SiOCH, modeled as methylated amorphous SiO2 with 2.8 Si-CH3 and 1.4 OH per nm², (benzene)(1,3-cyclohexadiene)ruthenium adsorbed, 1.45 nm² supercell, gas pressure 10 Pa
functional: transition-state theory on HSE06-D3(BJ)//r2SCAN+rVV10
remark: not checked against measurements; one patch of a glass that a learned potential made; the slab may have a lower form
log₁₀ of the equilibrium fractional surface coverage of the undissociated molecule at 250 °C, reactions excluded: -6.5